DFT results

## LaOSnTe₂ in P4/nmm, #129
r2SCAN+rVV10 results
cell volume per atom: 28 Å3/atom

## PdPtV in Imm2, #44
r2SCAN results
ω_p: 3.68 eV
rms band velocity at the Fermi level: 3.60 ×10⁵ m/s
λ × ρ_0: 14.9 ×10⁻¹⁶ Ω m²
ω_p,min: 2.82 eV
maximum plasma frequency: 4.41 eV
product of bulk resistivity and mean free path (ρ_0λ) along the optimal axis: 12.2 ×10⁻¹⁶ Ω m²

## AuRbSe₂Zn in Cmme, #67
r2SCAN+rVV10 shifted to the HSE06 gap results
calculated blueshift of the absorption onset from the bandgap: 0.38 eV
direct absorption onset at α = 10 μm⁻¹: 3.14 eV
direct optical absorption coefficient α at λ = 589 nm: 0.00 per μm
ideal solar cell efficiency η (thickness L = 0.5 μm, direct absorption): 7.1 %

## IrMg₂Ni₃ in P6₃/mmc, #194
r2SCAN results
ΔE_f: -0.3 eV/atom

## Cl₆IrK in F4̄3m, #216
r2SCAN+rVV10 results
Fermi-level DOS including spin-orbit effects: 0.36 per eV per atom
E_coh with spin-orbit coupling: 2.97 eV/atom

## Hf₂PS in R3m, #160
r2SCAN results
reflection dip wavelength λ_dip: 400 nm
reflectivity at the dip: 29 %

## FrRb3H4 in I4/mmm
r2SCAN+rVV10 shifted to the HSE06 gap results
direct absorption onset at α = 1 μm⁻¹: 3.42 eV
calculated blueshift of the absorption onset from the bandgap: 0.18 eV
direct absorption onset at α = 10 μm⁻¹: 3.90 eV
direct optical absorption coefficient α at λ = 589 nm: 0.00 per μm
ideal solar cell efficiency η (thickness L = 0.5 μm, direct absorption): 1.9 %

## Ga₃Ni₄Y₂ in Cmce, #64
r2SCAN results
perceptual lightness L*: 79
a* coordinate in CIELAB color space: 0.00
b*: 7
CIELAB chroma: 7